Computed values

With r2SCAN+rVV10, we obtain for SnAg2K2Te4 (space group Fmm2, No. 42) a volume per atom of 31.6 Å³/atom.
With DFT (r2SCAN), we obtain for an AlCaSr2O4F(011) slab (space group Fmmm, No. 69) a surface formation energy of 1.10 J/m².
With DFT (PBEsol), we obtain for Mo3Se4 (space group R-3, No. 148) a mass density of 6.93 g/cm^3, a decomposition energy ΔE_d (compound minus competing phases) of 66 meV atom⁻¹ and a density of states at the Fermi level of 0.76 per eV per atom. When Mo3Se4 (R-3) is measured, the density is 6.81 g/cm³ (rhombohedral Chevrel phase).
With DFT (PBEsol), we obtain for V2InC (space group P63/mmc) a modulus of rigidity (G) of 115 GPa and a modulus of elasticity of 282 GPa.